DFT results

Crystal, Symmetry, System, Method, Result
ScAg5As, No. 123, on the lattice of ScPd5As, DFT-HSE06, computed band gap 0.00 eV
Hf8Cr, No. 139, -, DFT-HSE06, volume 21.7 Å³ per atom